PBEsol on HSE06 geometries run on w-aluminium nitride, B–S defect pair (BAl–SN), charge 0, spin 1/2, about Cs symmetry, nucleus: S with 3 Al at 2.18 to 2.21 Å, part of the defect, 2.52 Å from the atom with the most spin (remark: this charge is never the stable one) finished: ³³S nuclear quadrupole coupling constant = 5.94 MHz, Voronoi spin population of the atom = 0.017 electrons
PBEsol on HSE06 geometries run on monoclinic hafnium(IV) oxide [No. 14], La–S defect pair (LaHf–SO), charge 0, spin 1/2, on the O site with 3 Hf at a mean 2.08 Å, about C1 symmetry, nucleus: S with 2 O at 2.32 to 2.55 Å, 3 Hf at 2.45 to 2.74 Å and 1 La at 2.94 Å, part of the defect and with the most spin (remark: this charge is never the stable one) finished: ³³S nuclear quadrupole coupling constant = -27.1 MHz, Voronoi spin population of the atom = 0.497 electrons